Simulation summary

formula	symmetry	functional	lowest optical phonon at the zone centre (negative if imaginary) [cm⁻¹]
Ag2GaInSeTe3	P1	r²SCAN	27.65
IBr (iodine monobromide)	P21/c	LDA	18.05